DFT results

compound  space group  case  theory  remark  highest phonon wavenumber at q = 0 (without LO–TO splitting) [1/cm]
Mo5Zr3  Im-3m, cubic  -  SevenNet-l3i5 (machine-learned potential)  without LO-TO splitting  255
Pb6CoLa  P4/mmm, tetragonal  -  PET-OMat-S (machine-learned potential)  without LO-TO splitting  125
BiScMg  P4/nmm, tetragonal  -  PET-OMat-S (machine-learned potential)  without LO-TO splitting  224
Al3Fe2Ru  P4/mmm, tetragonal  -  PBEsol  without LO-TO splitting  349
Ti2MgHfAs2  I4mm, tetragonal  -  PBEsol  without LO-TO splitting  300
SnMgNa2SSe3  Cm, monoclinic  -  PET-OMAD-S (machine-learned potential)  without LO-TO splitting  323
Pb2AgCu3S4Se2  P1, triclinic  -  PET-OMat-S (machine-learned potential)  without LO-TO splitting  306
Co2VY2  Immm, orthorhombic  -  PET-OMat-S (machine-learned potential)  without LO-TO splitting  228
Cu4RuNb  F-43m, cubic  -  PBEsol  without LO-TO splitting  401
Al2Cr6O  P-3m1, trigonal  -  MACE-MPA-0 (machine-learned potential)  doubtful: it relaxed to a cell whose proportions differ from the given one's by over 8%; without LO-TO splitting  297
Fe3UB2  P6/mmm, hexagonal  under biaxial strain of +4.5% in the (0001) plane, other dimensions fixed  r²SCAN  without LO-TO splitting  611
TiZrRb4P4  I222, orthorhombic  -  PBEsol  without LO-TO splitting  386
PbFe2Mn4Si  P-4m2, tetragonal  -  SevenNet-l3i5 (machine-learned potential)  doubtful: it relaxed to a cell whose proportions differ from the given one's by over 8%; without LO-TO splitting  379
IrNiCo2Hf4  Pmm2, orthorhombic  -  PET-OMat-S (machine-learned potential)  without LO-TO splitting  209
Pt10CoNi  P2/m  -  EAM (force field)  not the ground state; without LO-TO splitting  200
Rh2Cd2RbKCl12  C2, monoclinic  -  PET-OMat-S (machine-learned potential)  without LO-TO splitting  306